Crystal & Symmetry & System & Method & Remark & Result \\
\hline
FeGa3 & P42/mnm & Co substituting for Fe, 1 in 8 & AM05 & doubtful: the moment doesn't fit the electron count, so bands are partly filled on this k-mesh & net spin moment of the cell 0.852 μB; largest spin moment on one atom 0.318 μB \\
palmierite-type Ba$_{3}$P$_{2}$O$_{8}$ & - & Si$_{P}$ defect, 1 in 8 & DFT-LDA & - & net spin moment of the cell 1 μB; largest spin moment on one atom 0.240 μB \\
Zn2AlNO2 & Cmc21 & Pb substituting for Al, 1 in 6 & SCAN+rVV10 & - & net spin moment of the cell 0.926 μB; largest spin moment on one atom 0.196 μB \\
SO$_{3}$ & P2$_{1}$/c, #14 & H$_{O}$ defect (site 1 of 3), 1 in 24 & LMBJ & - & net spin moment of the cell 1 μB; largest spin moment on one atom 0.248 μB \\
TiVO4 & P21/m & Br substituting for O (site 4 of 4), 1 in 16 & DFT (r2SCAN) & - & net spin moment of the cell 5 μB; largest spin moment on one atom 1.453 μB \\
wolframite-type WZnO$_{4}$ & - & Ru$_{W}$ defect, 1 in 4 & DFT (r2SCAN) & - & net spin moment of the cell 2 μB \\
AlAg$_{2}$AsS$_{4}$ & P1, #1 & Ge$_{As}$ defect, 1 in 4 & DFT (PBEsol) & doubtful: the moment doesn't fit the electron count, so bands are partly filled on this k-mesh & net spin moment of the cell 0.889 μB; largest spin moment on one atom 0.141 μB \\
MgZnSe2 & Cm & neutral Zn vacancy (site 3 of 3), 24-atom cell & DFT-LDA & doubtful: the moment doesn't fit the electron count, so bands are partly filled on this k-mesh & net spin moment of the cell 1.615 μB; largest spin moment on one atom 0.415 μB \\
Hf$_{4}$S$_{2}$Se$_{5}$Te & Pm, #6 & V$_{Te}$ (q = 0) defect, 48-atom cell & r²SCAN+D3(BJ) & doubtful & net spin moment of the cell 0.480 μB; largest spin moment on one atom 0.070 μB \\
Na2YAgI6 & R3 & neutral Na vacancy (site 1 of 2), 30-atom cell & DFT (r2SCAN) & doubtful: the moment doesn't fit the electron count, so bands are partly filled on this k-mesh & net spin moment of the cell 0.563 μB; largest spin moment on one atom 0.120 μB \\
ordered Hf$_{0.5}$Ti$_{0.5}$F$_{3}$ & Fm$\bar{3}$m, #225 & O$_{F}$ defect, 4.17% O & DFT (r2SCAN) & - & net spin moment of the cell 7 μB; largest spin moment on one atom 1.397 μB \\
Mg$_{2}$SiO$_{4}$ & I4$_{1}$/amd, #141 & As$_{Mg}$ defect, 1 in 8 & MS-PBEl & - & net spin moment of the cell 1 μB; largest spin moment on one atom 0.322 μB \\
CaSrSi & F$\bar{4}$3m, #216 & V$_{Sr}$ (q = 0) defect, 24-atom cell & DFT (PBEsol) & - & net spin moment of the cell 1.917 μB; largest spin moment on one atom 0.151 μB \\
MnAg$_{2}$GeS$_{4}$ & I$\bar{4}$, #82 & V$_{Mn}$ (q = 0) defect, 32-atom cell & WC & - & net spin moment of the cell 3.08 μB; largest spin moment on one atom 4.322 μB \\
Cu2ZnSnS4 & I-42m & Re substituting for Cu, 1 in 8 & hybrid DFT (HSE06) & doubtful & net spin moment of the cell 0.250 μB; largest spin moment on one atom 0.020 μB \\
SiN$_{2}$ & Pa$\bar{3}$, #205 & Cl$_{Si}$ defect, 1 in 16 & r²SCAN+D4 & - & net spin moment of the cell 1 μB; largest spin moment on one atom 0.268 μB \\
TiZr$_{3}$Hf$_{2}$N$_{6}$ & C2/m, #12 & vanadium-for-Hf substitution, 1 in 6 & r²SCAN+rVV10 & doubtful & net spin moment of the cell 1.209 μB \\
Nb$_{6}$Mg$_{3}$O$_{11}$ & P$\bar{3}$m1, #164 & Rh$_{Mg}$ defect (4-fold site), 1 in 6 & PBEsol+SOC & - & net spin moment of the cell 2.981 μB; largest spin moment on one atom 1.740 μB; largest orbital moment on one atom, in size 0.316 μB \\
scrutinyite (PbO$_{2}$) & - & Be$_{Pb}$ defect, 1 in 8 & DFT (PBEsol) & - & net spin moment of the cell 2.028 μB; largest spin moment on one atom 0.652 μB \\
alpha-cristobalite SiO$_{2}$ & P4$_{1}$2$_{1}$2, #92 & vanadium-for-Si substitution, 1 in 8 & DFT (PBEsol) & - & net spin moment of the cell 1 μB; largest spin moment on one atom 0.761 μB \\
CoLaN$_{3}$ & C2/m, #12 & Fe$_{Co}$ defect, 25% Fe & r²SCAN+rVV10 & - & net spin moment of the cell 1 μB; largest spin moment on one atom 1.624 μB \\
In$_{3}$Sc$_{2}$YN$_{6}$ & Pmm2, #25 & C$_{N}$ defect (site 3 of 6), 1 in 12 & DFT (r2SCAN) & doubtful: the moment doesn't fit the electron count, so bands are partly filled on this k-mesh & net spin moment of the cell 0.844 μB; largest spin moment on one atom 0.344 μB \\
ordered Sn$_{0.5}$Si$_{0.5}$O$_{2}$ & Cmmm, #65 & F$_{i}$ (q = 0) defect, 24-atom cell & DFT (PBEsol) & - & net spin moment of the cell 1 μB; largest spin moment on one atom 0.578 μB \\
ZnMnCr$_{2}$F$_{8}$ & C2/m, #12 & Li$_{i}$ (q = 0) defect, 24-atom cell & DFT (PBEsol) & not the ground state & net spin moment of the cell 25 μB; largest spin moment on one atom 4.290 μB \\